When an Y-for-Si substitution (Y$_{\mathrm{Si}}$) in titanium silicon carbide (P6$_{3}$/mmc, hexagonal) is calculated with r²SCAN, the Y Bader charge is 0.74 e, the local magnetic moment on Y is 0 μB, the Ω$_{rel}$ is 10.1 Å^3, the shortest yttrium-titanium distance is 2.80 Å, the shortest yttrium-silicon distance is 3.04 Å and the shortest yttrium-carbon distance is 3.64 Å.

When the vacancy–vacancy complex (Va$_{\mathrm{O}}$–Va$_{\mathrm{O}}$) in cubic yttria (net charge 0 e) is calculated with r²SCAN (remark: leaves out electrons in basins with no nucleus), the net Bader charge of one yttrium atom located 1.7 Å from the centre of the defect is 1.68 e, the mean Bader charge on the 2 Y atoms in the lower-valued of 2 groups at 3.0 Å from the defect centre is 1.91 e, the 2-atom average QTAIM charge for the higher-valued of 2 kinds of Y site 3.0 Å from the defect centre is 2.03 e, the net Bader charge of one oxygen atom located 3.3 Å from the centre of the defect is -1.47 e, the average Bader charge of 4 O atoms 3.5 Å from the defect center is -1.48 e and the average Bader charge of 2 Y atoms 3.8 Å from the defect center is 2.04 e.

We ran r²SCAN on the Y–N complex (Y$_{\mathrm{La}}$–N$_{\mathrm{O}}$) in A-type lanthana (charge -1, on the O site with 6 La at 2.73 Å, atom: Y with 6 O at 2.24 to 2.83 Å and 1 N at 2.60 Å, part of the defect) and found that its ground-state Bader charge of Y is 2.15 e.

When Si on Al's site next to Y on Al's site in wurtzite AlN (P63mc) (charge -1, atom: Y with 5 N at 2.16 to 2.94 Å and 1 Si at 2.72 Å, part of the defect) is calculated with r²SCAN, the ground-state Bader charge of Y is 1.85 e.

When an Y-for-Ta substitution (Y$_{\mathrm{Ta}}$) in tantalum nitride (P-62m, hexagonal) (lowest-energy inequivalent site) is calculated with r²SCAN, the Y Bader charge is 1.76 e, the local magnetic moment on Y is 0 μB, the Ω$_{rel}$ is 6.6 Å^3, the shortest yttrium-nitrogen distance is 2.27 Å and the shortest yttrium-tantalum distance is 2.93 Å.

We ran r²SCAN on an Y atom dissolved interstitially in amorphous Ta$_{75}$Si$_{25}$ (relaxed from the largest voids, site-averaged) (remark: a learned potential made the glass) and found that its QTAIM charge of Y at the equilibrium position is 1.31 e, its Y Bader volume at the local minimum is 14.2 Å^3, its on-site magnetic moment of yttrium in its relaxed configuration is 0 μB and its distance from Y to its nearest neighbor at rest is 2.70 Å.

We ran r²SCAN on an Y-for-Ti substitution (Y$_{\mathrm{Ti}}$) in Ti$_{2}$AlC (P6$_{3}$/mmc, hexagonal) and found that its Y Bader charge is 1.57 e, its local magnetic moment on Y is 0 μB, its Ω$_{rel}$ is 13.4 Å^3, its shortest yttrium-carbon distance is 2.40 Å and its shortest yttrium-aluminum distance is 2.97 Å.

We ran r²SCAN on Y migration by the vacancy mechanism in ZrN (Fm-3m) (on Zr's site, paired with a vacancy of Zr) and found that its Bader charge on Y at the saddle point is 1.83 e, its local magnetic moment on Y in the transition state is 0 μB, its relaxation volume ΔV$_{rel}$ at the transition state is 8.6 Å^3 and its minimum Y-N distance at the transition state is 2.31 Å.

We ran r²SCAN on an Y-for-Rh substitution (Y$_{\mathrm{Rh}}$) in rhodium silicide (Pnma, orthorhombic) and found that its Y Bader charge is 1.57 e, its local magnetic moment on Y is 0 μB, its Ω$_{rel}$ is 15.4 Å^3, its shortest yttrium-silicon distance is 2.68 Å and its shortest yttrium-rhodium distance is 2.82 Å.

We ran r²SCAN on an extra Y atom in amorphous Ru50Ti50 (relaxed from the largest voids, mean over sites) (remark: a learned potential made the glass) and found that its net atomic charge of Y from Bader analysis, saddle point of the easiest hop is 1.32 e, its Y Bader volume in the transition state for the lowest-barrier migration hop is 15.1 Å^3, its magnetic moment of Y at the easiest hop's saddle is 0 μB and its shortest interatomic distance to Y at the saddle point of the minimum-barrier jump is 2.65 Å.

When the Y–Y complex (Y$_{\mathrm{Al}}$–Y$_{\mathrm{Al}}$) in alpha-aluminum oxide (R-3c, rhombohedral) (charge 0, atom: Y with 9 O at 2.05 to 3.06 Å, part of the defect) is calculated with r²SCAN, the ground-state Bader charge of Y is 2.17 e.